First-principles data

Ti₃Ni₂Ga₄ in C2/m was studied in DFT (r2SCAN), where its resistivity times mean free path along worst axis equals 32.0 ×10⁻¹⁶ Ω m² and its spin polarisation of current equals -13 %.

Within DFT (r2SCAN), Ca₂Au₂Ga in C2/m is found to have a unscreened plasma energy of free electrons of 3.42 eV, a least unscreened plasma energy over polarisations of 2.60 eV, a lowest plasmon of 3.85 eV, a width of clear window above plasmon of 0.00 eV, a plasmonic quality −ε1/ε2 at 633 nm of 0.60 and a sunlight absorbed by an opaque piece of 35 %.

Rb2ZrCl8 in C2/m was studied in r2SCAN+rVV10, where its field gradient Vzz (Rb) equals -3.82 ×10²¹ V/m², its field gradient's asymmetry (Rb) equals 0.57, its quadrupole coupling size (Rb) equals 12.3 MHz, its highest NQR line (Rb) equals 6.49 MHz, its field gradient Vzz (Zr) equals 2.00 ×10²¹ V/m² and its field gradient's asymmetry (Zr) equals 0.34.

K2Mg3Cl8 in C2/m was studied in r2SCAN+rVV10, where its hole mass (along b) equals 2.8 m_e, its hole mass (at 2° from c) equals 9.3 m_e and its hole mass (at 2° from the normal to the bc plane) equals 45 m_e.

ScHf₂TaCo₈ in R3m was studied in DFT (r2SCAN), where its states at the Fermi level per eV per atom of its element (Sc 3d) equals 0.28, its states at the Fermi level per eV per atom of its element (Hf 5d) equals 0.41, its states at the Fermi level per eV per atom of its element (Ta 5d) equals 0.79 and its states at the Fermi level per eV per atom of its element (Co 3d) equals 0.42.

V₂Cl₃F in C2/m was studied in r2SCAN+U+rVV10, where its Neel temperature equals 49 K, its mean field temperature equals 188 K and its Curie Weiss temperature equals -303 K.

Tl₄Ru₂OCl₁₀ in I4/mmm was studied in r2SCAN+rVV10, where its energy above hull equals 0.0 meV/atom, its cohesive energy equals 3.38 eV/atom, its density equals 5.37 g/cm³ and its formation energy with spin-orbit coupling equals -1.058 eV/atom.

La₆InSb₂Te₃ in C2/m was studied in r2SCAN+rVV10, where its states at Fermi level with spin-orbit coupling equals 0.38 per eV per atom.

The 121Sb Mössbauer spectrum of CsK3ZnSb2 in P63/mmc was studied in r2SCAN+rVV10, where its isomer shift against InSb (Sb) equals 0.82 mm/s, its quadrupole coupling (Sb) equals -4.69 mm/s, its field gradient Vzz (Sb) equals 10.7 ×10²¹ V/m² and its field gradient's asymmetry (Sb) equals 0.00.

Ba2SrOs3O12 in R-3m was studied in DFT (r2SCAN), where its nearest neighbours (Os–O) equals 1.79 Å, its nearest neighbours (Ba–O) equals 2.64 Å and its nearest neighbours (Sr–O) equals 2.68 Å.

Ba₂CdSe₃ in Pnma was studied in r2SCAN+rVV10, where its field gradient Vzz (Cd) equals -1.39 ×10²¹ V/m² and its field gradient's asymmetry (Cd) equals 0.11.

Within DFT (r2SCAN), CdZnSi₂P₄ in I4̄ is found to have a bulk modulus of 88 GPa.

Mg₃Zn₂Ga in P4/mmm was studied in DFT (r2SCAN), where its reflectance (450 nm) equals 75 %, its reflectance (550 nm) equals 72 %, its reflectance (633 nm) equals 90 % and its reflectance (650 nm) equals 91 %.

CuFeS₄ in P2/m was studied in DFT (r2SCAN), where its interband ε2 (3 eV) equals 9.9 and its interband ε2 (5 eV) equals 7.0.

Within DFT (r2SCAN), Sb-121 Moessbauer spectrometry of La₂Ni₄AgSb₃ in P4̄m2 is found to have a mean isomer shift against InSb of 2.11 mm/s.

CdAsSe₂Cl in C2/m was studied in r2SCAN + SOC, where its r2SCAN gap with the coupling equals 1.11 eV.